Simulation summary

Si(110), with one H on each top Si atom, etch step (*Si)(*SiH)2SiH + HF(g) → (*Si)(*SiH)2SiF + H2(g) (HF replacing H), 1.25 nm² cell by r2SCAN+rVV10 => Si-F distance at the transition state (a bond that the reaction forms) 2.00 Å, H-H distance at the transition state (a bond that the reaction forms) 0.95 Å, F-H distance at the transition state (a bond that the reaction breaks) 1.24 Å, Si-H distance at the transition state (a bond that the reaction breaks) 1.72 Å, lower bound on the transition state's imaginary frequency 985 cm-1
α-cristobalite SiO2(101) at a single-silanol coverage of 4.9 groups/nm², etch step (*O)2SiF2 + CH3F(g) → (*O)SiF3 + *OCH3 (CH3F breaking the Si-O back bond; once the site has reacted with 1 HF), simulation box with 1.63 nm² in-plane area by r2SCAN+rVV10 => Si-F distance at the transition state (a bond that the reaction forms) 1.66 Å, O-C distance at the transition state (a bond that the reaction forms) 2.25 Å, F-C distance at the transition state (a bond that the reaction breaks) 2.09 Å, Si-O distance at the transition state (a bond that the reaction breaks) 1.78 Å, lower bound on the transition state's imaginary frequency 435 cm-1